First-principles data

crystal  case  theory  remark  result
near-interface Fe_Ga plus H in an a-SiO2/a-InGaZnO4 stack  2.6 Å into the amorphous InGaZnO4 from interface 1  DFT-r2SCAN  one site in one model; shallow levels aren't counted; includes a wider rearrangement of the stack  stable charge with the Fermi level at the VBM of amorphous InGaZnO4 3 e; stable charge with the Fermi level at the CBM of amorphous InGaZnO4 1 e
an O vacancy with added N near the interface of amorphous Al2O3 on amorphous InGaZnO4  0.4 Å into the amorphous Al2O3 from interface 2  TASK  one site in one model; shallow levels aren't counted; includes a wider rearrangement of the stack; a more oxidized form may be more stable  stable charge with the Fermi level at the VBM of amorphous InGaZnO4 5 e